Calculated properties

Compound  Space group  Case  Method  Remark  γ_surf [J m-2]  measured
B4 magnesium oxide  -  (10-10) surface plane, d_slab = 8.6 Å  LDA  doubtful: it includes the strain energy of another functional's geometry  1.49  MgO (phase not stated): surface energy = 1.2 J/m² (single crystal, 77 K, approximate mean effective surface energy to initiate cleavage, pre-cracked and tested at -196 C, double-cantilever beam cleavage)
rhombohedral SnPbSSe  R3m  (11-20) surface plane, d_slab = 8.4 Å  r2SCAN  doubtful: it includes the strain energy of another functional's geometry  0.20  -
monoclinic Al6CuRu2  C2/m  (100) surface plane, d_slab = 16.7 Å  WC  doubtful: it includes the strain energy of another functional's geometry  1.75  -
rhombohedral PtRh  R-3m  (10-10) surface plane, d_slab = 5.5 Å  PET-OMat-S (machine-learned potential)  -  2.08  -
tetragonal Al3Cu2  I4/mmm  (101) surface plane, d_slab = 10.9 Å  PBEsol  -  1.34  -
tetragonal Zr2HfN3  I4/mmm  (110) surface plane, d_slab = 4.5 Å  r2SCAN  doubtful: it includes the strain energy of another functional's geometry  1.58  -
delafossite CoPtO2  -  (11-20) surface plane, d_slab = 4.3 Å  PET-MAD-S 1.6 (machine-learned potential)  -  2.19  -
θ-alumina  -  (001) surface plane, d_slab = 10.9 Å  PET-MAD-S 1.6 (machine-learned potential)  -  1.71  Al2O3 (phase not stated): mean surface energy = 0.905 J/m² (polycrystal)
cubic sodium telluride (Na2Te)  Fm-3m  (110) surface plane, d_slab = 10.4 Å  revPBE+D3(BJ)  doubtful: it includes the strain energy of another functional's geometry  0.47  -
tetragonal silver gallium sulfide  -  (110) surface plane, d_slab = 4.1 Å  PBEsol  doubtful: it includes the strain energy of another functional's geometry  0.37  -
tetragonal niobium arsenide (NbAs)  I41md  (100) surface plane, d_slab = 5.2 Å  PBE  doubtful: the cell's symmetry or starting geometry may have kept it from a lower structure  2.28  -
orthorhombic NiTiSi2  Pmmn  (100) surface plane, d_slab = 9.6 Å  PBEsol  -  1.51  -
rhombohedral Cs4PBr  R-3m  (11-20) surface plane, d_slab = 15.6 Å  PBE  -  0.11  -
monoclinic Ge4Si3C  Cm  (010) surface plane, d_slab = 3.8 Å  LDA  doubtful: it includes the strain energy of another functional's geometry  0.84  -
monoclinic Ga4GeS8  C2/m  (110) surface plane, d_slab = 3.5 Å  SevenNet-l3i5 (machine-learned potential)  doubtful: the cells may differ in a second way, such as a distortion that only some of them made, so their differences needn't come from the stated change  0.20  -
tetragonal Sr4As2O  I4/mmm  (100) surface plane, d_slab = 4.8 Å  PBEsol  -  0.60  -